Calculated properties

When Rh on Si's site at the 90° Shockley partial in Si [Fd-3m] (Burgers vector 1/6⟨112⟩, line along ⟨110⟩, glide plane (111), core structure: glide set, with the double-period reconstruction, one defect per 15.4 Å of line) is calculated with dielectric-dependent r²SCAN hybrid on r²SCAN geometries (remark: the same calculation in r2SCAN missed its lab check), the binding energy to the dislocation (positive = attractive) for a mid-gap Fermi level, charge state -1 at the core and +1 in the bulk is 0.94 eV.